Computed values

When trimethylchlorosilane adsorbed on clean In₀.₅Ga₀.₅As(110) (molecular adsorption, coverage 0.69 nm⁻²) is calculated with r²SCAN+rVV10 (remark: this method missed its lab check; the alloy is an ordered stand-in), the adsorption energy, negative when adsorption is favourable is -0.67 eV. We ran rev-vdW-DF2//r²SCAN+rVV10 on 2,2,6,6-tetramethyl-3,5-heptanedione (enol) adsorbed on amorphous Al2O3 with 7.2 OH per nm² (molecular adsorption, coverage 0.45 nm⁻²) (remark: not checked against measurements; one small patch, and a learned potential made the glass; the surface is metastable, as it has a lower form) and found that its adsorption energy, negative when adsorption is favourable is -1.28 eV. When F adatom on Mo(321) precovered with 23.4 B atoms per nm² (1.11 nm² of surface per periodic cell) is calculated with RPBE//rev-vdW-DF2 (remark: the same calculation in rev-vdW-DF2 missed its lab check on clean surfaces; the surface itself rearranges; the layer rearranges into a lower form than its reference), the surface binding energy of the adsorbate, Eb (negative if bound) is -4.52 eV and the coverage-induced change in adsorption energy from the clean surface (positive if weaker) is 0.84 eV. When Hf(NEtMe)4 adsorbed on Si(100)-(2×1), with one H on each dimer atom (coverage 0.42 per nm², intact) is calculated with HSE06-D3//r²SCAN+rVV10 (remark: not checked against measurements), the adsorption energy, negative when adsorption is favourable is -0.87 eV. When MgCp2 adsorbed on bare amorphous InGaZnO4 (molecular adsorption, coverage 0.86 nm⁻²) is calculated with HSE06-D3//r²SCAN+rVV10 (remark: not checked against measurements; partly dissociated, with a bond stretched by over 18%; one small patch, and a learned potential made the glass; at best metastable, as a reacted form is lower in r2SCAN+rVV10), the adsorption energy, negative when adsorption is favourable is -2.70 eV. We ran RPA@PBEsol//r²SCAN+rVV10 on HfCl4 adsorbed on amorphous Si3N4 with 4.3 F and 4.3 NH per nm² (coverage 0.86 per nm², intact) (remark: not checked against measurements; one small patch, and a learned potential made the glass; the surface is metastable, as it has a lower form) and found that its adsorption energy, negative when adsorption is favourable is -0.83 eV. We ran optB88-vdW//rev-vdW-DF2 on (CH3)2NNH2 adsorbed on N/Ti-terminated TiN(100) (remark: the same calculation in rev-vdW-DF2 missed its lab check) and found that its surface binding energy of the adsorbate, Eb (negative if bound) is -1.26 eV and its formation energy w.r.t. CH₄(g) + NH₃(g) + H₂(g) is 2.12 eV. We ran rev-vdW-DF2//r²SCAN+rVV10 on AlHMe2 adsorbed on α-cristobalite SiO2(101) with 2.4 OSiMe3 and 2.4 OH per nm² (molecular adsorption, coverage 0.61 nm⁻²) (remark: not checked against measurements; distant slab atoms move, so it may depend on the cell's size; one of several forms of this termination; counts from the monomer, though the vapour can be largely dimers) and found that its adsorption energy, negative when adsorption is favourable is -0.99 eV. We ran r²SCAN+rVV10//rev-vdW-DF2 on adsorbed CH₃NCH₂ on Si-terminated tetragonal WSi₂(112) (remark: the same calculation in rev-vdW-DF2 missed its lab check; the surface itself rearranges) and found that its surface binding energy of the adsorbate, Eb (negative if bound) is -1.87 eV and its formation energy w.r.t. CH₄(g) + NH₃(g) + H₂(g) is 1.62 eV. When Ru(0001) with adsorbed CH₃CH(CH₃)CH(CH₃)CH₃ is calculated with optB88-vdW//rev-vdW-DF2 (remark: the same calculation in rev-vdW-DF2 missed its lab check), the surface binding energy of the adsorbate, Eb (negative if bound) is -0.81 eV and the formation energy referenced to gas-phase CH₄ and H₂ is 2.36 eV. When acetylacetone (enol) adsorbed on amorphous HfO2 with 6.7 F per nm² (molecular adsorption, coverage 0.84 nm⁻²) is calculated with RPBE-D3//r²SCAN+rVV10 (remark: not checked against measurements; one small patch, and a learned potential made the glass; the surface is metastable, as it has a lower form), the adsorption energy, negative when adsorption is favourable is -1.34 eV. We ran HSE06-D3//r²SCAN+rVV10 on SiH₂Cl₂ on 1 ML OH-capped 4H-SiC(0001) (one OH atop each top Si) (molecular adsorption, coverage 1.02 nm⁻²) (remark: not checked against measurements; an idealized termination) and found that its adsorption energy, negative when adsorption is favourable is -0.38 eV. We ran r²SCAN+rVV10//rev-vdW-DF2 on NO adsorbed on the Al-terminated RuAl(100) surface (remark: the same calculation in rev-vdW-DF2 missed its lab check) and found that its surface binding energy of the adsorbate, Eb (negative if bound) is -3.19 eV and its formation energy w.r.t. NH₃(g) + H₂O(g) + H₂(g) is 1.27 eV. We ran rev-vdW-DF2 on CpH* on Rh(111) (remark: this method missed its lab check) and found that its surface binding energy of the adsorbate, Eb (negative if bound) is -2.29 eV and its formation energy referenced to gas-phase CH₄ and H₂ is 3.71 eV. When W(CO)₆ on Ge(100)-(2×1) with each dimer atom capped by a single Cl (molecular adsorption, coverage 0.78 nm⁻²) is calculated with r²SCAN+rVV10 (remark: not checked against measurements), the adsorption energy, negative when adsorption is favourable is -0.50 eV.